With r2SCAN+D3(BJ), we obtain for AlB3N4 in Imm2 a volume of 10.3 Å³/atom.